| Crystal | Symmetry | System | Functional | Remark | Energy relative to the P3 ordering [meV/atom] |
|---|---|---|---|---|---|
| GeSi3O8 | P312 | P312 order with 38% unlike pairs | DFT (PBE) | doubtful: it includes the strain energy of another functional's geometry | -0.679 |